* amorphous Ge42Se30S28: DFT-r2SCAN (remark: a learned potential made the glass) total dielectric constant (electronic + ionic) 13.312
* a-Se52Ge26Te22: r²SCAN+rVV10 (remark: a learned potential made the glass; this method failed its lab check; its conductivities tend to be low) κ_AF at 100 K 0.114 W/(m K), κ_AF at 150 K 0.120 W/(m K), κ_AF at 200 K 0.123 W/(m K), κ_AF at 250 K 0.125 W/(m K), κ_AF at 400 K 0.127 W/(m K), κ_AF at 500 K 0.127 W/(m K)